r2SCAN meta-GGA predicts that a two-dimensional (2D) nanosheet of ZrPtS2Se2 has an electron effective mass of 0.40 m_0.
r2SCAN meta-GGA gives SnSi3O8 [Cmmm] ([010]–[001] shear strain: +1.12%) a ⟨dNN⟩ of 1.801 Å, a shortest center-to-vertex distance in the O coordination polyhedron of 1.761 Å and a distance from O to its farthest first-shell neighbor of 2.173 Å.